Simulation summary

Within r²SCAN, AlHg$_{2}$KS$_{4}$ in I222, #23 is found to have a unit-cell parameter a of 6.452 Å, a lattice constant b of 7.592 Å, a unit-cell parameter c of 8.538 Å, a density ρ of 4.729 g/cc, a mean nearest-neighbour distance of 2.435 Å and a minimum distance from Al to its nearest neighbors of 2.271 Å.